DFT results

TiVO4 [Pmc21, no. 26]
functional: DFT (LDA)
largest local magnetic moment (spin contribution): 1.081 μB

Rb2CuF5 [P4/mmm, no. 123]
functional: vdW-DF-cx
largest local magnetic moment (spin contribution): 0.822 μB

NiTaO4 (1 1 0) surface [I41md, no. 109], 9.3 Å thick film
functional: DFT-HSE06
largest local magnetic moment (spin contribution): 1.029 μB

Na4FeO3 [Cc, no. 9]
functional: optPBE-vdW
largest local magnetic moment (spin contribution): 3.312 μB

SrAgCrTe3 [P21/m, no. 11]
functional: LDA+U
largest local magnetic moment (spin contribution): 3.564 μB

Na2Li2SrP2 [R-3m, no. 166], neutral P-site vacancy (V_P), 49-atom supercell
functional: DFT-HSE06
largest local magnetic moment (spin contribution): 0.015 μB

SrCuO6I [P312]
functional: DFT-r2SCAN
largest local magnetic moment (spin contribution): 1.018 μB

Sr3Cu2Fe2As4 [P-3m1, no. 164], neutral Fe antisite on the Cu site (Fe_Cu), 33-atom supercell
functional: DFT-HSE06
largest local magnetic moment (spin contribution): 3.533 μB

Cd2Mn3O8 [C2/m, no. 12]
functional: DFT-PBEsol
remark: not the ground state
largest local magnetic moment (spin contribution): 2.571 μB

BaMnP2S8 [P-3, no. 147]
functional: DFT-PBEsol
largest local magnetic moment (spin contribution): 2.495 μB

CrRuFeGe [R3m, no. 160]
functional: BEEF-vdW
remark: doubtful: the moment doesn't fit the electron count, so bands are partly filled on this k-mesh
largest local magnetic moment (spin contribution): 2.038 μB

BiInMn2O6 [R3, no. 146]
functional: TM
largest local magnetic moment (spin contribution): 4.108 μB

GeS2 [P42/nmc, no. 137], In at the Ge position (In_Ge), sublattice concentration 1/18
functional: rVV10
largest local magnetic moment (spin contribution): 0.054 μB

Cs2TeI4 [I4/mmm], neutral Te vacancy, 28-atom cell
functional: r²SCAN+D3(BJ)-ATM
largest local magnetic moment (spin contribution): 0.230 μB

YZrCo2 (1 1 0) surface [P4/mmm, no. 123], 6.8 Å thick film
functional: DFT-r2SCAN
remark: doubtful
largest local magnetic moment (spin contribution): 1.316 μB

MnSe2O5 (0 0 1) surface [C2/c, no. 15], 7.6 Å thick film
functional: DFT-r2SCAN
largest local magnetic moment (spin contribution): 4.370 μB

K5SrNa2Ag4As4 [P1], close pair
functional: DFT-PBEsol
largest local magnetic moment (spin contribution): 0.002 μB

Cs2AgFeCl6 [Fm-3m], (110) surface, 14.3 Å film
functional: EV93
remark: not the ground state
largest local magnetic moment (spin contribution): 3.901 μB

HfTiBr6 [P-31m]
functional: SCAN
remark: doubtful
largest local magnetic moment (spin contribution): 0.943 μB

CuNb2O6, (100)-oriented film, ~11 Å thick, indexed on the ordered crystal's axes, outermost O replaced by Se
functional: HISS
largest local magnetic moment (spin contribution): 0.791 μB

PuO2 [Fm-3m]
functional: PBEsol+U
largest local magnetic moment (spin contribution): 3.847 μB

FeAlO4 [I41md], (110) surface, 8.7 Å film
functional: BEEF-vdW
remark: not the ground state
largest local magnetic moment (spin contribution): 2.153 μB

KCuF3 [Pm-3m, no. 221], Fe at the Cu position (Fe_Cu), sublattice concentration 1/7
functional: DFT-PBEsol
largest local magnetic moment (spin contribution): 3.858 μB

LiTiSi2O6 (0 0 1) surface [C2/c, no. 15], 7.4 Å thick film
functional: HSE12
largest local magnetic moment (spin contribution): 0.707 μB

Fr2Ni3S4 (1 1 0) surface [Fmmm, no. 69], 7.6 Å thick film
functional: HISS
largest local magnetic moment (spin contribution): 0.817 μB

NaTl2CrCl6 (10-10) surface [P-3m1, no. 164], 17.9 Å thick film
functional: r²SCAN+rVV10
largest local magnetic moment (spin contribution): 2.808 μB

ZnMn3O7 [R-3, no. 148]
functional: DFT-r2SCAN
remark: not the ground state
largest local magnetic moment (spin contribution): 2.637 μB

MnS2 [R-3m, no. 166], freestanding sheet, 4 monolayers
functional: DFT-HSE06
largest local magnetic moment (spin contribution): 3.433 μB

K2MnH6 (1 1 0) surface [Fm-3m, no. 225], 5.7 Å thick film
functional: MS0
largest local magnetic moment (spin contribution): 3.005 μB

SrFe2O6 [P-31m]
functional: DFT-HSE06
remark: not the ground state
largest local magnetic moment (spin contribution): 2.535 μB

Li3SbNi2O6 (0 1 0) surface [C2/m, no. 12], 4.5 Å thick film
functional: mTASK
largest local magnetic moment (spin contribution): 1.688 μB

CmO2 [Fm-3m], (111) surface, 9.3 Å film
functional: PBEsol+SOC
largest local magnetic moment (spin contribution): 5.706 μB
largest orbital moment magnitude on any atom: 0.583 μB